{"compound": "(1 0 1) PdNb2 surface", "space_group": "I4/mcm", "system": "4.0 Å thick", "method": "BEEF-vdW", "work function [eV]": 4.2}
{"compound": "GaIn4P2As3", "space_group": "P1", "system": "germanium dopant on a phosphorus site (next to 1 Ga and 3 In), on 1 of 6 sublattice sites", "method": "hybrid DFT (HSE06)", "calculated widest gap near the Fermi level [eV]": 0.559, "calculated gap between filled and empty levels [eV]": 0.000}